Simulation summary

Calculations on a Br substitutional on Se (Br_Se) (next to 1 Ag and 3 Cr) in Cr₄AgZnSe₈ [I-4m2] (1 in every 16 substituted) with r2SCAN meta-GGA yield a D(E) averaged from about 0.4 eV below to about 0.4 eV above EF of 0.239 states/eV per atom, a spin polarization near EF of 53.84 %, a net spin magnetization integrated over the cell of 23.12 μ_B and a maximum site-projected spin moment of 3.057 μ_B. With r²SCAN+D3(BJ), we obtain for neutral N at an interstitial site (Nᵢ) in Mg₈In [I4/mmm] (Mg-rich environment, 27 atoms per supercell) an energy of formation of -1.62 eV. With DFT (PBEsol), we obtain for Mo substituting for Al in Al2O3 [Pbcn] (6.25% Mo) (remark: doubtful: the cell isn't fully relaxed) a calculated largest Eg near the Fermi energy of 2.725 eV and a calculated electronic gap between occupied and empty levels of 1.498 eV. As measured, undoped Al2O3 (α, R-3c) has a band gap of 8.8 eV (300 K). With r2SCAN meta-GGA, we obtain for Mn₂Co₂Ni₅ [C2/m] a length of lattice vector a of 10.79 angstrom, a unit cell dimension b of 3.508 angstrom, a unit cell dimension c of 5.675 angstrom, a theoretical density of 8.484 g/cm3, an average nearest-neighbor distance ⟨dNN⟩ of 2.455 angstrom and a conventional unit-cell parameter β of 108.2 deg.